Calculated properties

HSE06 gives a freestanding sheet of ordered W₀.₅Mo₀.₅Te₀.₅S₁.₅ (remark: doubtful: it includes the strain energy of another functional's geometry) an E_mix (reference: WMoS₄ and WMoTe₄ sheets of the same type) of 22.66 meV/atom.
PBE predicts that a freestanding sheet of ordered W₀.₅Mo₀.₅TeS has an E_mix (reference: WMoS₄ and WMoTe₄ sheets of the same type) of 10.41 meV/atom.